{"formula": "Mn2FeS3", "sg": "I-4m2", "case": "double counting: following, bands: pbesol, kelvin: 600", "xc": "PBEsol+DMFT at 600 K, paramagnetic", "DMFT spectral gap in the paramagnetic state [eV]": 2.2, "largest long-time local moment (z component, paramagnetic DMFT) [μ_B]": 4.75, "max. local √⟨m_z²⟩ (DMFT) [μ_B]": 4.77}
{"formula": "Cr₃Mn₂", "sg": "P4̄2₁m, tetragonal", "xc": "r2SCAN+DMFT at 600 K with a fixed double counting, paramagnetic", "DMFT spectral gap in the paramagnetic state [eV]": 0.0, "max. local √⟨m_z²⟩ (DMFT) [μ_B]": 2.52, "largest long-time local moment (z component, paramagnetic DMFT) [μ_B]": 1.36}
{"formula": "Zr₂Fe₂In", "sg": "Cmmm, orthorhombic", "case": "double counting: fixed, bands: r2scan, kelvin: 600", "xc": "r2SCAN+DMFT at 600 K with a fixed double counting, paramagnetic", "DMFT spectral gap in the paramagnetic state [eV]": 0.0, "largest long-time local moment (z component, paramagnetic DMFT) [μ_B]": 0.57, "max. local √⟨m_z²⟩ (DMFT) [μ_B]": 1.81}
{"formula": "V₆NiGe", "sg": "Pm3̄, cubic", "case": "double counting: fixed, bands: r2scan, kelvin: 600", "xc": "r2SCAN+DMFT at 600 K with a fixed double counting, paramagnetic", "DMFT spectral gap in the paramagnetic state [eV]": 0.0, "effective mass enhancement from dynamical mean-field theory": 1.34, "Sommerfeld coefficient γ per formula unit from DMFT [mJ/(mol K²)]": 51.5, "largest long-time local moment (z component, paramagnetic DMFT) [μ_B]": 0.34, "max. local √⟨m_z²⟩ (DMFT) [μ_B]": 1.86}
{"formula": "FeNi₃Ge₄", "sg": "Pm, monoclinic", "case": "double counting: fixed, bands: r2scan, kelvin: 600", "xc": "r2SCAN+DMFT at 600 K with a fixed double counting, paramagnetic", "DMFT spectral gap in the paramagnetic state [eV]": 0.0, "largest long-time local moment (z component, paramagnetic DMFT) [μ_B]": 0.64, "max. local √⟨m_z²⟩ (DMFT) [μ_B]": 1.79}
{"formula": "Ni₂Pd₃Ag", "sg": "P4/mmm, tetragonal", "case": "double counting: fixed, kelvin: 600", "xc": "PBEsol+DMFT at 600 K with a fixed double counting, paramagnetic", "DMFT spectral gap in the paramagnetic state [eV]": 0.0, "effective mass enhancement from dynamical mean-field theory": 2.20, "Sommerfeld coefficient γ per formula unit from DMFT [mJ/(mol K²)]": 66.9, "largest long-time local moment (z component, paramagnetic DMFT) [μ_B]": 0.70, "max. local √⟨m_z²⟩ (DMFT) [μ_B]": 1.07}
{"formula": "Co₁₅Ni₂Pd", "sg": "P6̄2m, hexagonal", "xc": "r2SCAN+DMFT at 600 K with a fixed double counting, paramagnetic", "DMFT spectral gap in the paramagnetic state [eV]": 0.0}
{"formula": "Y₃VC₂N₂", "sg": "P6₃/mmc, hexagonal", "case": "double counting: fixed, bands: r2scan, kelvin: 600", "xc": "r2SCAN+DMFT at 600 K with a fixed double counting, paramagnetic", "DMFT spectral gap in the paramagnetic state [eV]": 0.0, "effective mass enhancement from dynamical mean-field theory": 1.21, "Sommerfeld coefficient γ per formula unit from DMFT [mJ/(mol K²)]": 6.0, "largest long-time local moment (z component, paramagnetic DMFT) [μ_B]": 0.20, "max. local √⟨m_z²⟩ (DMFT) [μ_B]": 1.75}